Q: What does r2SCAN on r2SCAN+rVV10 geometries give for 2H-MoS2 (P63/mmc) substitutionally doped with germanium to 7.7×10²⁰ cm⁻³ (2.08% of the sulfur sites) (layered bulk, periodic dopants (q = 0), undoped r2SCAN+rVV10 cell, w/o SOC) (remark: not checked against measurements)?
A: The Ec(K) − E_CBM in the undoped host is 0.065 eV and the change on doping in the energy of the conduction valley at K relative to the band edge is 0.036 eV.

Task: estimate the LAK on r2SCAN+rVV10 geometries result for 2H-MoTe2 (P63/mmc) substitutionally doped with sulfur to 5.4×10²⁰ cm⁻³ (2.08% of the tellurium sites) (layered bulk, periodic dopants (q = 0), undoped r2SCAN+rVV10 cell, w/o SOC) (remark: not checked against measurements).
Answer: Ec(K) − E_CBM in the undoped host 0.172 eV, change on doping in the energy of the conduction valley at K relative to the band edge -0.030 eV, depth of the K valence valley below the VBM, undoped host 0.025 eV and change on doping in the depth of the valence valley at K below the valence band edge 0.034 eV